DFT results

| crystal | symmetry | system | functional | remark | result |
|---|---|---|---|---|---|
| CaBi2SnO6 | R3 | at 6 GPa | PBEsol | - | volume per atom 13.8 Å³ per atom |
| orthorhombic InCu2Ba2 | Immm | with the lattice vectors of Ba2Ag2In | PBEsol | - | density of states N(E) averaged over approximately EF ± 0.2 eV 0.702 states/eV per atom; Drude plasma energy ħω_p averaged over directions 3.588 eV; ⟨ρλ⟩ (orientational average) 18.41 10⁻¹⁶ Ω m² |
| HP3-silicon(IV) sulfide | - | (100)-plane biaxial strain: -0.8% | sX-LDA | - | computed energy band gap 3.67 eV |
| trigonal Al2CaC2 | P-3m1 | (0001)-plane biaxial strain: -1.2% | PBEsol on HSE06 bands+SOC | - | electron mobility (directional average, 300 K) 190.3 cm²/Vs; electron mobility (strain-plane average, 300 K) 252.8 cm²/Vs; cross-plane electron mobility (normal to the strained plane, 300 K) 65.36 cm²/Vs; Tr(μh)/3 at T = 300 K 81.14 cm²/Vs; μp (∥ strained plane, avg., 300 K) 96.40 cm²/Vs; hole drift mobility perpendicular to the plane of strain (T = 300 K) 50.60 cm²/Vs |
| tetragonal AlAuTi | I4mm | - | rSCAN | - | density of states N(E) averaged over approximately EF ± 0.2 eV 0.501 states/eV per atom; Fermi velocity averaged over the Fermi surface 4.345 10⁵ m/s |
| Zn4Hg2Se2TeS3 | C2 | - | SevenNet-0 (machine-learned potential) | - | bulk modulus K 51 GPa |
| BaMo2O4 | I41/amd | on the lattice of CaMo2O4 | WC | - | total magnetic moment per atom 0.00 Bohr magnetons per atom |
| orthorhombic Hf2CaSrO6 | Imm2 | - | HSE06 | - | density 7.257 g/cm3; average distance from each atom to its closest neighbor 2.142 Å; unit cell dimension a 5.767 Å; lattice parameter b 8.050 Å; unit-cell edge length c 5.724 Å; mean bond length between the Hf site and its 6 nearest neighbours 2.081 Å |
| Ta2SbAsO10 | P-4 | - | PBEsol | doubtful: two programs disagree under PBEsol | harmonic average of the effective mass of holes over crystal directions 2.937 m₀ |
| orthorhombic SnCdCu2S2Te2 | Fmm2 | pressure: 2 GPa | HSE06 | - | computed energy band gap 0.68 eV |
| tetragonal magnesium boronitride | P4/mmm | - | rMS-RPBEl | - | electron effective mass 0.26 m₀ |
| monoclinic ZnCd3Se3Te | Cm | - | MACE-MPA-0 (machine-learned potential) | - | formation energy -0.59 eV/atom |
| TiWGe4 | F222 | - | HSE06 | - | computed energy band gap 0.00 eV |
| tetragonal Cr2V | I4/mmm | - | PET-OMAD-S (machine-learned potential) | without LO-TO splitting | highest phonon wavenumber at q = 0 (without LO–TO splitting) 335 1/cm |
| monoclinic Cu2Co3Fe | P2/m | - | PBEsol | - | density of states N(E) averaged over approximately EF ± 0.2 eV 1.023 states/eV per atom; spin polarization ratio near the Fermi energy -64.34 %; G_VRH 75.16 GPa; VRH-averaged elastic modulus E 200.6 GPa; highest spin moment of any atom 2.443 Bohr magnetons; Voigt-Reuss-Hill Poisson ratio ν_VRH 0.335 |
| orthorhombic PtRhMo2 | Pmmm | - | vdW-DF-C09 | - | density of states N(E) averaged over approximately EF ± 0.2 eV 0.735 states/eV per atom; Fermi velocity averaged over the Fermi surface 4.316 10⁵ m/s |